Calculated properties

Formula; Symmetry; Case; Theory; Remark; Surface energy γ [J/m2]
rhombohedral FeBiO3; R3c; (01-12)-oriented surface; r2SCAN+U; -; 0.72
trigonal NiZn2Mg6O9; P-3m1; (10-16)-oriented surface; r²SCAN; -; 1.04
YZrRu; Pnma; (201) surface; GGA-PBEsol; -; 1.45
tetragonal HgCu2SiS4; I-42m; (001)-oriented surface; r²SCAN; may be polar; 1.17
cubic Mg6GeO8; Fm-3m; (100)-oriented surface; r²SCAN; -; 1.06
Ag2Hg2InAsSe6; Cm; (001) surface; r2SCAN+rVV10; -; 0.36
monoclinic Ge3P5; C2/m; (20-1)-oriented surface; r²SCAN; may be polar; 0.31
orthorhombic MgKPO4; Pna21; (121)-oriented surface; r²SCAN; perhaps lowered by a distortion; 0.72
Re2RuB6; Cmcm; (100) surface; r²SCAN; -; 3.51
rhombohedral CsGeH3; R3m; (11-20)-oriented surface; r2SCAN+rVV10; -; 0.16
Ga4GeS4; Pa-3; (100) surface; r²SCAN; -; 0.73
orthorhombic Au5Na3S4; Ccce; (100)-oriented surface; r²SCAN; may be polar; 0.60
triclinic Zr3Lu4O12; P-1; (01-2)-oriented surface; r2SCAN+rVV10; -; 1.26
NbTe3Br; C2/c; (130) surface; r2SCAN+rVV10; -; 0.17
Sr4Bi2Te; I-42d; (100) surface, another cut; r2SCAN+rVV10; -; 0.65
tetragonal Ag2BaGeS4; I-42m; (100)-oriented surface; r²SCAN; -; 0.36
Zn2Sn2Sb3As; C2; (111) surface; r2SCAN+rVV10; -; 0.64
cubic Li4SiSb3; Im-3m; (310)-oriented surface; r²SCAN; perhaps lowered by a distortion; 0.07
tetragonal Be4MgSe5; I-4; (130)-oriented surface; r2SCAN+rVV10; -; 0.76
monoclinic Au3MgBa3; C2/m; (10-1)-oriented surface; r²SCAN; -; 0.50
Zr4CN3; P-3m1; (01-12) surface; r²SCAN; -; 2.17
rhombohedral GaKGeAs2; R3m; (10-14)-oriented surface; r2SCAN+rVV10; -; 0.48
cubic Cs2Si2Te2S3; P213; (111)-oriented surface; r2SCAN+rVV10; -; 0.17
hexagonal Mo2Te3Se; P63/mmc; (0001)-oriented surface; r2SCAN+rVV10; -; 0.19
monoclinic MoZr5; C2/m; (31-1)-oriented surface; r²SCAN; -; 1.75
tetragonal Sn4Mn8LaCa3K4Sb4; P4mm; (001)-oriented surface; r²SCAN; -; 0.13
TiFe3Si2; P-3m1; (10-13) surface, no spin; r²SCAN; -; 2.84
KGaSb4; Pnma; (001) surface; r2SCAN+rVV10; -; 0.54
rhombohedral MnCrV2Si; R3m; (10-14)-oriented surface; r²SCAN; may be polar; 2.46
Pb4AsP3; P-1; (001) surface; r2SCAN+rVV10; -; 0.19
orthorhombic AgTlTe; Pnma; (112)-oriented surface; r2SCAN+rVV10; -; 0.44
orthorhombic ZrMgSb; Pnma; (302)-oriented surface; r²SCAN; -; 0.79